Computed values

Task: estimate the LDA result for FeCu3 (P4/mmm).
Answer: net magnetic moment μ 0.00 μ_B/atom